bare Cu(111) surface relative to amorphous SiO2 with 4.1 OH nm⁻², initial uptake of (cyclopentadienyl)tris(dimethylamido)hafnium after the inhibitor diethyl sulfide (100 Pa; a layer with a one-molecule gap in each cell wherever it stays), precursor pressure of 10 Pa by transition-state theory on rev-vdW-DF2//r²SCAN+rVV10 (no better than guessing on published processes) (remark: this method missed its lab check on sticking probabilities; first steps on ideal surfaces, not a film's selectivity; one patch of a glass that a learned potential made; the slab has a lower form; this approach missed its lab check on selectivity; uptake on Cu(111) is rough) => log10 of the uptake rate on Cu(111) over that on SiO2 (150 °C) -1.6, log10 of the uptake rate on Cu(111) over that on SiO2 (250 °C) -2.5, log10 of the uptake rate on Cu(111) over that on SiO2 (350 °C) -3.1